Calculated properties

Pd₃Rh/Ir(111) slab strained by +1.4% and held at 50 °C
functional: RPBE harmonic vibrations
M-CO stretch of atop CO: 476 cm⁻¹
C-O stretch of atop CO: 2016 cm⁻¹

Pt₃Sn/Ru/Pt(111) under −2% strain at 150 °C
functional: RPBE harmonic vibrations
M-CO stretch of atop CO: 457 cm⁻¹

−0.2% strained Ru(0001) with a surface layer of Pd and a subsurface layer of Cu (T = 190 °C)
functional: RPBE harmonic vibrations
M-CO stretch of atop CO: 376 cm⁻¹

Ir3Cu/Ir(111) at +1% strain, 250 °C
functional: RPBE harmonic vibrations
M-CO stretch of atop CO: 520 cm⁻¹
C-O stretch of atop CO: 2033 cm⁻¹

Pt₃Pd/Ir(111) slab strained by +0.8% and held at 90 °C
functional: RPBE harmonic vibrations
M-CO stretch of atop CO: 474 cm⁻¹

Pt₃Cu/Re(0001) slab strained by −0.5% and held at 180 °C
functional: RPBE harmonic vibrations
M-CO stretch of atop CO: 443 cm⁻¹
C-O stretch of atop CO: 2048 cm⁻¹

Pt3Sn/Re(0001) at +1.5% strain, 180 °C
functional: RPBE harmonic vibrations
M-CO stretch of atop CO: 421 cm⁻¹

Pd/Ni/Rh(111) at 100 °C
functional: RPBE harmonic vibrations
M-CO stretch of atop CO: 391 cm⁻¹

Pd₃Rh/Rh/Au(111) under +1.4% strain at 50 °C
functional: PBE
M-CO stretch of atop CO: 482 cm⁻¹
C-O stretch of atop CO: 2000 cm⁻¹

Pt₃In/Re(0001) slab strained by +0.5% and held at 250 °C
functional: RPBE harmonic vibrations
M-CO stretch of atop CO: 423 cm⁻¹
C-O stretch of atop CO: 2036 cm⁻¹

Pt₃Sn/Ag(111) slab strained by +1.5% and held at 110 °C
functional: RPBE harmonic vibrations
M-CO stretch of atop CO: 450 cm⁻¹
C-O stretch of atop CO: 2043 cm⁻¹

Pt₃Ni/Re/Ru(0001) under −1.8% strain at 190 °C
functional: RPBE harmonic vibrations
M-CO stretch of atop CO: 456 cm⁻¹
C-O stretch of atop CO: 2062 cm⁻¹